DFT results

## PdAl2, (110)-oriented film, about 15 Å thick, with Cd for the outermost Al
DFT-PBEsol results
remark: doubtful
mean density of states in a window of roughly ±0.2 eV centred on EF: 0.420 states/eV per atom

## AuAgSn2 (P2_1/m)
DFT-PBEsol results
K0: 83 GPa

## ScGeTe4 (Cmc21), sheet, 1 layer
rev-vdW-DF2 results
mean density of states in a window of roughly ±0.2 eV centred on EF: 0.428 states/eV per atom

## Fe9Se4S4 (I4/mmm)
SevenNet-l3i5 (machine-learned potential) results
mean atomic volume: 15 Å³/atom

## Ca3RuFe2O9 (P-3m1)
HSEsol results
mean density of states in a window of roughly ±0.4 eV centred on EF: 0.093 states/eV per atom
spin polarization near the Fermi level: 36.41 %
max. atomic spin moment ms: 3.803 μB

## Ru4RhPt3 (P4mm), (110) face, 9.5 Å film
DFT-HSE06 results
remark: doubtful: it includes the strain energy of another functional's geometry
E_surf: 2.8 J/m2

## Cu3SbSe4 (P-43m), neutral Sb on the Se site (Sb_{Se}), 32-atom cell, from the pure elements
DFT-PBEsol results
defect formation enthalpy ΔHf: 1.0 eV

## Ti5Ga2C3 (R-3m), neutral Ti on the Ga site (Ti_{Ga}), 40-atom cell, from the pure elements
DFT (LDA) results
remark: doubtful: it includes the strain energy of another functional's geometry
defect formation enthalpy ΔHf: 1.5 eV

## Hf3Ta4NbC8 (P2/m), Si incorporated on the C sublattice (Si_{C}) (next to 3 Hf, 1 Nb and 2 Ta), 1 in 16
DFT-r2SCAN results
unit-cell parameter a: 6.484 angstrom
lattice parameter b: 3.231 angstrom
lattice constant c: 9.127 angstrom
mean dopant-site bond length (CN = 6): 2.417 angstrom
volume change per atom: 3.157 %

## CoNi7Si2Ge2 (Pm), Fe incorporated on the Ni sublattice (Fe_{Ni}) (next to 1 Co, 1 Ge, 7 Ni and 4 Si), 1 in 14
optB88-vdW results
mean density of states in a window of roughly ±0.4 eV centred on EF: 0.567 states/eV per atom

## W4SnS10 (Cm), two-dimensional (2D) nanosheet, 2 layers
HSE06+D3(BJ) results
remark: doubtful
IP: 5.7 eV

## AgIn2Sn2 (I4mm)
PET-OMat-S (machine-learned potential) results
remark: without LO-TO splitting
highest Γ-point phonon frequency: 97 cm⁻¹

## V2Pt2S3Se5 (Cm)
r2SCAN+D3(BJ) results
max. atomic spin moment ms: 1.188 μB

## L12 Pd3Sn (Pm-3m), Hf substituting for Pd, 1 in 24
DFT-HSE06 results
computed E_LUMO − E_HOMO: 0.000 eV

## Ni2B (dinickel boride) (Pnma)
DFT (LDA) results
mean density of states in a window of roughly ±0.4 eV centred on EF: 0.596 states/eV per atom

## MgFe6P4 (P-6m2), As incorporated on the P sublattice (As_{P}) (6-fold site), 1 in 12
PET-OMAD-S (machine-learned potential) results
substitution energy: 1.2 eV